Simulation summary

formula	symmetry	theory	result
Sc3Rh3Ge2Si	P-62m	r2SCAN	Ge 4p orbital occupancy per atom 3.2; occupied Ge 4p band centre relative to EF -2.94 eV; Si 3p orbital occupancy per atom 2.8; occupied Si 3p band centre relative to EF -4.07 eV
monoclinic Ba2AgBi2	C2/m	r²SCAN+rVV10	ε′(633 nm) 9.9; ε″(633 nm) 18